{"formula": "WOF4* dissociation into WOF3* and F* on the Si-terminated (112) surface of tetragonal WSi2 with 12.1 preadsorbed O atoms per nm²", "case": "1.24 nm² cell", "xc": "harmonic transition-state theory on rev-vdW-DF2", "remark": "this method missed its lab check on clean surfaces' barriers; the barrier may be too high, as the path starts above the reactants' lowest state; the surface itself rearranges; the layer rearranges into a higher form than its reference, and a lower one may exist; may include a further rebuilding of the surface; DFT didn't follow the whole path; an earlier saddle may be higher", "log10 of the reactive sticking probability at 300 °C, assuming no blocking by the layer": -9.1}
{"formula": "A-type lanthanum sesquioxide", "case": "cobalt atom occupying a lanthanum lattice site, charge +2, spin 3, about Cs symmetry", "xc": "r2SCAN on HSE06 geometries", "remark": "a lower, rearranged state exists", "sum of Co atomic spin populations [electrons]": 3.14, "sum of La atomic spin populations [electrons]": 0.03, "sum of O atomic spin populations [electrons]": 2.84}